## W in Im-3m, No. 229, free-standing (110) slab, 4.04 nm thick,, 18-monolayer film, J ∥ [1-1-1], 300 K
PBEsol on rescaled r2SCAN geometries results
remark: not checked against measurements
ballistic conductance per unit width at E − E_F = -0.2 eV: 47.8 G₀/nm
ballistic conductance per unit width at E − E_F = -0.1 eV: 48.0 G₀/nm
ballistic conductance per unit width at E − E_F = +0.1 eV: 55.6 G₀/nm
ballistic conductance per unit width at E − E_F = +0.2 eV: 60.9 G₀/nm

## Ta in Im-3m, No. 229, free-standing (110) slab, 1.4 nm thick,, 6-monolayer film, J ∥ [001], 300 K
PBEsol + non-self-consistent spin-orbit coupling on rescaled r2SCAN geometries results
remark: not checked against measurements
ballistic conductance per unit width G/W: 30.0 G₀/nm
area-normalized ballistic conductance: 1.67 ×10¹⁵ S/m²
specific ballistic conductance (G/A) divided by its bulk value: 0.896
conductivity relative to bulk at the same constant relaxation time: 0.796

## Ir in Fm-3m, free-standing 3.08 nm thick (100) film, 16 atomic layers, 300 K, current along [011]
PBEsol on rescaled r2SCAN geometries results
remark: not checked against measurements
ballistic conductance per unit width G/W: 66.7 G₀/nm
area-normalized ballistic conductance: 1.69 ×10¹⁵ S/m²
specific ballistic conductance (G/A) divided by its bulk value: 0.825
conductivity relative to bulk at the same constant relaxation time: 0.700

## CoSi2 in Fm-3m, free-standing 1.74 nm thick (111) film, 17 atomic layers, both faces Si-terminated and cut 1.53 Å above the next Si layer, 300 K, current along [1-21]
RPBE on rescaled r2SCAN geometries results
remark: not checked against measurements
ballistic conductance per unit width G/W: 16.3 G₀/nm
area-normalized ballistic conductance: 0.715 ×10¹⁵ S/m²
specific ballistic conductance (G/A) divided by its bulk value: 0.896
conductivity relative to bulk at the same constant relaxation time: 0.767

## RuAl in Pm-3m, No. 221, free-standing (111) slab, 0.78 nm thick,, 9-atomic-layer slab, Al termination on both surfaces, 300 K, current ∥ [10-1]
DFT-r2SCAN results
remark: not checked against measurements
ballistic conductance per unit width at E − E_F = -0.2 eV: 5.85 G₀/nm
ballistic conductance per unit width at E − E_F = -0.1 eV: 6.06 G₀/nm
ballistic conductance per unit width at E − E_F = +0.1 eV: 5.23 G₀/nm
ballistic conductance per unit width at E − E_F = +0.2 eV: 6.25 G₀/nm

## NbSi₂ in P6₂22, No. 180, free-standing (0001) slab, 0.88 nm thick,, 4-monolayer film, J ∥ [11-20], 300 K
DFT-r2SCAN results
remark: not checked against measurements
ballistic conductance per unit width at E − E_F = -0.2 eV: 6.09 G₀/nm
ballistic conductance per unit width at E − E_F = -0.1 eV: 7.12 G₀/nm
ballistic conductance per unit width at E − E_F = +0.1 eV: 6.80 G₀/nm
ballistic conductance per unit width at E − E_F = +0.2 eV: 5.73 G₀/nm

## MoP in P-6m2, No. 187, free-standing (10-10) slab, 0.84 nm thick,, asymmetric slab of 6 atomic layers, ordered Cl adlayer of 9.7 atoms/nm² on the P-terminated top surface, T = 300 K, transport along [0001]
PBEsol + non-self-consistent spin-orbit coupling on rescaled r2SCAN geometries results
remark: not checked against measurements; the adsorbed atoms are so close that they probably repel and overlap
ballistic conductance per unit width G/W: 7.95 G₀/nm
area-normalized ballistic conductance: 0.738 ×10¹⁵ S/m²
specific ballistic conductance (G/A) divided by its bulk value: 0.974
conductivity relative to bulk at the same constant relaxation time: 0.524
ballistic conductance ratio G/G_clean (same crystallographic direction): 0.920

## WC in P-6m2, No. 187, free-standing (0001) slab, 2.41 nm thick,, 17-atomic-layer slab, W termination on both surfaces, 300 K, current ∥ [11-20]
PBEsol + non-self-consistent spin-orbit coupling on rescaled r2SCAN geometries results
remark: not checked against measurements
ballistic conductance per unit width G/W: 10.8 G₀/nm
area-normalized ballistic conductance: 0.347 ×10¹⁵ S/m²
specific ballistic conductance (G/A) divided by its bulk value: 1.16
conductivity relative to bulk at the same constant relaxation time: 1.14

## TiSi in Pnma, No. 62, free-standing (010) slab, 0.18 nm thick,, 1 monolayer, 300 K, transport along [100]
DFT-r2SCAN results
remark: not checked against measurements; partly reconstructed from the ideal cut; magnetic here, unlike the bulk, perhaps spuriously; functionals differ widely on its moments
ballistic conductance per unit width at E − E_F = -0.2 eV: 0.701 G₀/nm
ballistic conductance per unit width at E − E_F = -0.1 eV: 0.384 G₀/nm
ballistic conductance per unit width at E − E_F = +0.1 eV: 0.327 G₀/nm
ballistic conductance per unit width at E − E_F = +0.2 eV: 1.44 G₀/nm

## Al in Fm-3m, No. 225, free-standing (111) slab, 1.84 nm thick,, 8-monolayer film, J ∥ [10-1], 300 K
PBEsol on rescaled r2SCAN geometries results
remark: not checked against measurements
ballistic conductance per unit width at E − E_F = -0.2 eV: 28.6 G₀/nm
ballistic conductance per unit width at E − E_F = -0.1 eV: 29.2 G₀/nm
ballistic conductance per unit width at E − E_F = +0.1 eV: 28.7 G₀/nm
ballistic conductance per unit width at E − E_F = +0.2 eV: 28.6 G₀/nm

## NiSi in Pnma, No. 62, free-standing (010) slab, 0.67 nm thick,, 4 layers of atoms, upper face decorated with ordered hydrogen adatoms (3.5 nm⁻²), J ∥ [100], T = 300 K
RPBE on rescaled r2SCAN geometries results
remark: not checked against measurements
ballistic conductance per unit width G/W: 4.37 G₀/nm
area-normalized ballistic conductance: 0.500 ×10¹⁵ S/m²
specific ballistic conductance (G/A) divided by its bulk value: 0.784
conductivity relative to bulk at the same constant relaxation time: 0.465
ballistic conductance ratio G/G_clean (same crystallographic direction): 0.766

## ZrN in Fm-3m, free-standing 1.72 nm thick (111) film, 13 atomic layers, both faces Zr-terminated, 300 K, current along [10-1]
DFT-r2SCAN results
remark: not checked against measurements; magnetic here, unlike the bulk, perhaps spuriously; functionals differ widely on its moments
ballistic conductance per unit width at E − E_F = -0.2 eV: 12.6 G₀/nm
ballistic conductance per unit width at E − E_F = -0.1 eV: 13.2 G₀/nm
ballistic conductance per unit width at E − E_F = +0.1 eV: 13.8 G₀/nm
ballistic conductance per unit width at E − E_F = +0.2 eV: 14.6 G₀/nm

## Cu in Fm-3m, No. 225, free-standing (110) slab, 2.28 nm thick,, 18-monolayer film, J ∥ [1-10], 300 K
PBEsol on rescaled r2SCAN geometries results
remark: not checked against measurements
ballistic conductance per unit width G/W: 34.5 G₀/nm
area-normalized ballistic conductance: 1.18 ×10¹⁵ S/m²
specific ballistic conductance (G/A) divided by its bulk value: 0.997
conductivity relative to bulk at the same constant relaxation time: 0.941

## Ru in P6₃/mmc, No. 194, free-standing (0001) slab, 0.64 nm thick,, 3 layers of atoms, upper face decorated with ordered nitrogen adatoms (7.9 nm⁻²), J ∥ [1-100], T = 300 K
DFT-r2SCAN results
remark: not checked against measurements
ballistic conductance per unit width G/W: 12.2 G₀/nm
area-normalized ballistic conductance: 1.48 ×10¹⁵ S/m²
specific ballistic conductance (G/A) divided by its bulk value: 1.05
conductivity relative to bulk at the same constant relaxation time: 0.608
ballistic conductance ratio G/G_clean (same crystallographic direction): 0.929

## Mo₂N in I4₁/amd, No. 141, free-standing (001) slab, 0.79 nm thick,, 12 atomic layers, 300 K, current along the more conductive in-plane <100> axis
PBEsol on rescaled r2SCAN geometries results
remark: not checked against measurements
ballistic conductance per unit width G/W: 7.13 G₀/nm
area-normalized ballistic conductance: 0.701 ×10¹⁵ S/m²
specific ballistic conductance (G/A) divided by its bulk value: 0.735
conductivity relative to bulk at the same constant relaxation time: 0.925

## Mo in Im-3m, No. 229, free-standing (110) slab, 0.67 nm thick,, 3 layers of atoms, upper face decorated with ordered chlorine adatoms (7.1 nm⁻²), J ∥ [1-1-1], T = 300 K
PBEsol on rescaled r2SCAN geometries results
remark: not checked against measurements; the adsorbed atoms are so close that they probably repel and overlap
ballistic conductance per unit width G/W: 10.0 G₀/nm
area-normalized ballistic conductance: 1.17 ×10¹⁵ S/m²
specific ballistic conductance (G/A) divided by its bulk value: 0.906
conductivity relative to bulk at the same constant relaxation time: 0.501
ballistic conductance ratio G/G_clean (same crystallographic direction): 0.711